| Crystal | Symmetry | Case | Theory | Remark | Result |
|---|---|---|---|---|---|
| Zn2Mg2LuKS6 | R-3m | temperature: 300 | Boltzmann equation in PET-MAD, on a structure that the potential relaxed and DFT didn't | - | average κL at 300 K (MLIP, BTE) 7.07 W/(m·K); MLIP-BTE lattice thermal conductivity κL in the best-conducting direction at 300 K 9.35 W/(m·K); κL along the lowest-κ direction at 300 K (MLIP, BTE) 2.51 W/(m·K); lattice thermal conductivity anisotropy ratio κ_max/κ_min at 300 K (BTE, machine-learned potential) 3.72; κL,avg (300 K, isotopically pure, BTE, MLIP) 7.32 W/(m·K); average fractional linewidth Γ/ω at T = 300 K from the phonon BTE with an ML potential 1.33 % |
| Ti4MgN4 | I4/m | spin-orbit: if heavy | r2SCAN meta-GGA | - | electrical resistivity of a square nanowire 8 nm wide at 300 K (r2SCAN, with any SOC correction) 16.1 μΩ·cm |
| CdCu2SiP4 | Pc | - | r2SCAN meta-GGA | - | V/N 16.9 Å³ per atom |
| ordered CuGa0.5Al1.5 | P-4m2 | - | r2SCAN meta-GGA | - | V/N 15.7 Å³ per atom |
| Y2Si7O2 | R-3m | - | r2SCAN meta-GGA | - | V/N 18.5 Å³ per atom |
| AlGa2Ir2Ru2Hf | R3m | - | r²SCAN+rVV10, with independent particles | - | imaginary part of the film's refractive index at 193 nm 2.27; index of refraction of the film at 193 nm 2.23; thickness for OD 3 at 193 nm 46 nm |
| ordered Ge1.5Si0.5Te3 | R-3 | - | r²SCAN+rVV10 | - | density 4.99 g/cm³; formation energy ΔEcp relative to the most competing phases -1 meV atom⁻¹; atomization energy per atom 3.27 eV per atom |
| ThNd9 | R-3m | - | r²SCAN+rVV10 | - | formation energy from the elements 0.01 eV per atom |
| InBeKSiS4 | C2 | - | r2SCAN meta-GGA | - | V/N 24.6 Å³ per atom |
| AlCo2Ge2 | P2/m | - | r²SCAN+rVV10 | - | min. mode Gruneisen parameter at Γ (wavenumbers over 50 cm⁻¹) 1.35; Gruneisen parameter of the highest-frequency Gamma-point phonon 1.73; pressure coefficient of the highest-frequency Raman mode 3.89 cm⁻¹ per GPa; pressure coefficient of the highest zone-center phonon frequency 3.89 cm⁻¹ per GPa; highest Γ-point phonon frequency without LO–TO splitting 390 cm-1; hydrostatic bulk modulus 173 GPa |
| Ba4SrFeRu2O12 | P4 | - | r²SCAN+U | the magnetic order is undecided | net magnetic moment μ 0.00 μ_B/atom |
| NaYCd2Te4 | P-3m1 | - | r²SCAN+rVV10 | - | K0 35 GPa |
| Pd3ZnO7 | Pnma | - | r2SCAN meta-GGA | - | shear modulus μ 31 GPa; modulus of elasticity 84 GPa |
| NbTi14AlN16Br15Cl | P4mm | - | r²SCAN+rVV10 | - | formation energy from the elements -1.54 eV per atom |
| Ti5BaN6 | P4/nmm | - | r2SCAN meta-GGA | - | K0 165 GPa |
| CdLi2Si | P63/mmc | - | r²SCAN+rVV10 | - | V/N 17.6 Å³ per atom |